Task: estimate the r2SCAN+rVV10 result for OsSBr9 (P1).
Answer: formation energy from the elements -0.11 eV/atom